Computed values

GGA-PBEsol run on Mn2ZnZr3 [P4/mmm, No. 123], (110)-oriented surface, slab thickness = 4.5 Å finished: mean distance to the nearest neighbour = 2.547 Å, distance between the film's outermost nuclei = 2.435 Å, shortest distance between two atoms = 2.481 Å
r²SCAN run on Ni2Sb2Sr [P4/nmm, No. 129], (100)-oriented surface, slab thickness = 4.5 Å finished: mean distance to the nearest neighbour = 2.585 Å, distance between the film's outermost nuclei = 2.773 Å, shortest distance between two atoms = 2.473 Å
r²SCAN run on CaO3Ru [Pnma, No. 62], (001)-oriented surface, slab thickness = 10.6 Å finished: mean distance to the nearest neighbour = 2.015 Å, distance between the film's outermost nuclei = 9.820 Å, shortest distance between two atoms = 1.839 Å
r2SCAN+D3(BJ) run on GeP [R3m, No. 160], ultrathin sheet, number of layers: 1 finished: mean distance to the nearest neighbour = 2.334 Å, height between the outermost atoms = 4.562 Å, lattice constant a = 3.610 Å
r²SCAN run on PtV8 [I4/mmm, No. 139], (101)-oriented surface, slab thickness = 8.6 Å finished: mean distance to the nearest neighbour = 2.456 Å, distance between the film's outermost nuclei = 7.269 Å, shortest distance between two atoms = 2.363 Å
r²SCAN run on MoPt5Cu4 [P4/mmm], (110) surface, 5.8 Å film finished: mean distance to the nearest neighbour = 2.617 Å, distance between the film's outermost nuclei = 3.971 Å, shortest distance between two atoms = 2.583 Å
GGA-PBEsol run on Ni3In [Pm-3m], (311) surface, 4.4 Å film finished: mean distance to the nearest neighbour = 2.403 Å, distance between the film's outermost nuclei = 3.792 Å, shortest distance between two atoms = 2.305 Å
r²SCAN run on CoV [Pm-3m, No. 221], (110)-oriented surface, slab thickness = 8.1 Å (remark: doubtful) finished: mean distance to the nearest neighbour = 2.439 Å, distance between the film's outermost nuclei = 6.194 Å, shortest distance between two atoms = 2.402 Å